Simulation summary

With DD-PBE0 on HSE06 geometries, we obtain for vanadium on the gallium site in ZB GaAs (charge -1, spin 3/2, about C3v symmetry, nucleus: As with 4 Ga at 2.44 to 2.45 Å, 6.31 Å from the atom with the most spin, mean of 3 alike) (remark: rough, as it's sensitive to the k-mesh) an eQV_zz/h at the ⁷⁵As nucleus of -12.6 MHz.